When Ir(C2H4)Cp adsorbed on Ir(111) is calculated with rev-vdW-DF2, the sum of net atomic Bader charges over the adsorbate is -0.06 e, the work function change upon adsorption at one adsorbate per 1.03 nm² is -1.33 eV and the highest harmonic vibrational frequency of the adsorbate is 3094 1/cm.
We ran rev-vdW-DF2 on Ru(101̄1) with adsorbed CH₂C(CH)CH₂ and found that its sum of net atomic Bader charges over the adsorbate is -0.63 e, its work function change upon adsorption at one adsorbate per 0.93 nm² is -0.61 eV and its highest harmonic vibrational frequency of the adsorbate is 3057 1/cm.